Calculated properties

Q: What does SevenNet-0 (machine-learned potential) give for Fe2CoNi [P4/mmm, No. 123]?
A: The bulk modulus B0 is 177 GPa.

Q: What does DFT (PBEsol) give for Pd8Mn [I4/mmm, No. 139]?
A: The magnetization M is 0.6 μ_B/atom.